Computed values

| Formula | Symmetry | Case | Method | Remark | Result |
|---|---|---|---|---|---|
| thortveitite-type In2Ge2O7 | #12 | (110) facet, 10.6 Å film | PBE | - | ionization potential 7.38 eV |
| CuAu-ordered InAlAs2 | P-4m2 | - | PBEsol | - | computed maximum gap around the Fermi energy 0.638 eV; computed energy gap between occupied and unoccupied states 0.638 eV |
| wurtzite MgTe | - | neutral Mg vacancy defect, under -0.75% of biaxial strain in the (0001) plane, 36-atom cell, Mg-rich | MACE-MPA-0 (machine-learned potential) | - | ΔEf 2.17 eV |
| rhombohedral Mg2SSe | #160 | neutral O interstitial, 32-atom cell | r²SCAN | - | largest atomic shift in the host crystal 0.714 Å |
| trigonal AlIn5N6 | #157 | - | MACE-MPA-0+D3(BJ) (machine-learned potential) | - | largest normal-mode wavenumber at the simulation cell's Brillouin-zone center 646.8 cm⁻¹; energy relative to the composition-weighted average of AlN and InN in their P63mc forms 14.20 meV atom⁻¹ |
| triclinic K4Zn3CdO6 | #1 | - | PBE+D3(BJ) | - | average electron effective mass 0.24 m0 |
| orthorhombic TiNiGe2 | #31 | (100) facet, 9.8 Å film | LDA | doubtful: it includes the strain energy of another functional's geometry | E_surf 1.43 J m-2 |
| TiW | P21/m | - | r²SCAN | - | electronic density of states near the Fermi level (within about 0.2 eV) 1.094 states/eV per atom; Fermi-surface average of vF 3.469 10⁵ m/s |